Computed values

the reactant complex of the gas-phase ligand exchange ZrH3Cl + BH3 → ZrH4 + BH2Cl, singlet by ωB97X-D3(BJ) -> Mayer bond index of the additional H–B bond joining the two reactants 0.70, q_Hirshfeld (first reactant fragment) 0.12 e